DFT (r2SCAN) predicts that an As atom occupying a Ge lattice site (9-fold site) in Sr5Ge3 in I4/mcm, tetragonal (substitution level 1/12) has a ΔE_sub of -1.34 eV. hybrid DFT (HSE06) gives La2BiFeO6 in R3, rhombohedral a unit-cell edge length a of 5.896 Å and a unit-cell edge length c of 15.05 Å. DFT-PBEsol gives a thin film exposing the (101) face of Ca5Ag4Zn (approx. thickness: 7 Å, orientation: {510} (parent cubic basis), substitution: Li for outermost Ag) an average DOS within approximately ±0.2 eV of the Fermi level of 0.804 states/eV per atom. DFT-PBEsol predicts that a (100)-oriented Li3ClI2 surface in Imm2, orthorhombic (d_slab = 6.4 Å) has an E_surf of 0.17 J/m².